Computed values

## Cr1 Ta11 in Cmmm, at a pressure of 8 GPa
PBEsol results
density of states within about 0.4 eV of the Fermi level: 1.208 states/eV per atom

## Nb4 Se10 W1 in R3m, under biaxial strain of -3% in the (0001) plane
r²SCAN+rVV10 results
density of states within about 0.4 eV of the Fermi level: 0.568 states/eV per atom
energy relative to the unstrained cell: 26.56 meV/atom
mean in-plane stress, positive in tension: -6.802 GPa

## Au1 In2 in Pnma, under biaxial strain of -2% in the (001) plane
OFR2 results
density of states within about 0.4 eV of the Fermi level: 0.378 states/eV per atom

## Mg1 O12 Ta5 in C2
HSE06 results
density of states within about 0.4 eV of the Fermi level: 0.134 states/eV per atom

## Mn2 U1 in Cmcm
OFR2 results
density of states within about 0.4 eV of the Fermi level: 1.577 states/eV per atom

## VMo5ZrN7 in R3m
r²SCAN results
remark: doubtful
density of states within about 0.4 eV of the Fermi level: 0.529 states/eV per atom
spin polarisation near the Fermi level: 0.86 %
largest spin moment on one atom: 1.529 μB

## S6 Sn1 Ta1 V1 in P3̄1c
LDA results
density of states within about 0.4 eV of the Fermi level: 0.506 states/eV per atom
spin polarisation near the Fermi level: 44.79 %
largest spin moment on one atom: 0.845 μB

## MgZr2Pt9 in P4/mmm, on the lattice of MgTi2Pt9
HISS results
density of states within about 0.4 eV of the Fermi level: 0.361 states/eV per atom

## Al1 Co12 Ga1 Ta2 in I4/mmm
r²SCAN results
density of states within about 0.4 eV of the Fermi level: 0.819 states/eV per atom
spin polarisation near the Fermi level: -73.98 %
largest spin moment on one atom: 1.782 μB

## ordered Ta₀.₅Nb₀.₅B₂ in Immm
HSEsol+SOC results
density of states within about 0.4 eV of the Fermi level: 0.268 states/eV per atom

## Au4 Bi1 In2 Sb1 in Amm2, ε_[010] = +0.8%, uniaxial
vdW-DF results
density of states within about 0.4 eV of the Fermi level: 0.387 states/eV per atom

## Fe1 N2 Zr4 in Cmcm, ferromagnetic configuration
HSE06 results
density of states within about 0.4 eV of the Fermi level: 0.354 states/eV per atom
spin polarisation near the Fermi level: 16.71 %

## Ir5 Ru7 in P3m1
mBEEF results
density of states within about 0.4 eV of the Fermi level: 0.821 states/eV per atom

## Ag1 C2 F6 O6 S2 in P1̄
rev-vdW-DF2 results
density of states within about 0.4 eV of the Fermi level: 0.147 states/eV per atom

## Se8 V1 W3 in Pmm2, under biaxial strain of -1% in the (010) plane
TASK results
density of states within about 0.4 eV of the Fermi level: 0.253 states/eV per atom

## Hf3TiO2 in C2/m, on the lattice of Hf3ZrO2
HSE06 results
density of states within about 0.4 eV of the Fermi level: 0.278 states/eV per atom

## Pd2CuSn in Pmmm
r²SCAN-L results
density of states within about 0.4 eV of the Fermi level: 0.460 states/eV per atom

## Co1 Fe1 Ge4 Y2 in C2
r²SCAN results
density of states within about 0.4 eV of the Fermi level: 0.680 states/eV per atom

## La6 Se8 Y1 in Fm3̄m
HSE06 results
density of states within about 0.4 eV of the Fermi level: 0.388 states/eV per atom
shear modulus (Hill average): 35.53 GPa
Young's modulus (Hill average): 89.90 GPa
elastic constant C11: 155.5 GPa
elastic constant C12: 17.88 GPa
elastic constant C44: 22.07 GPa

## Hf5 In2 Rh8 Ti1 in P2/m, under biaxial strain of -2.4% in the (100) plane
r²SCAN results
density of states within about 0.4 eV of the Fermi level: 0.624 states/eV per atom
energy relative to the unstrained cell: 14.34 meV/atom
mean in-plane stress, positive in tension: -5.156 GPa

## Cr5 Ge3 in I4/mcm
BEEF-vdW results
density of states within about 0.4 eV of the Fermi level: 1.092 states/eV per atom

## SrAu2ZnSn in F222, I-4m2 order
PBEsol results
density of states within about 0.4 eV of the Fermi level: 0.459 states/eV per atom

## Bi3 Fe1 Mn1 O14 Sb3 in R3̄m
MS-PBEl results
remark: not the ground state
density of states within about 0.4 eV of the Fermi level: 0.192 states/eV per atom
spin polarisation near the Fermi level: -96.15 %
largest spin moment on one atom: 4.484 μB

## Al6 Co1 Cu3 Ni2 in Pm, ε_biax = +4.5% in the (001) plane, all other strains zero
HSE06 results
density of states within about 0.4 eV of the Fermi level: 0.210 states/eV per atom
spin polarisation near the Fermi level: -9.40 %
largest spin moment on one atom: 1.464 μB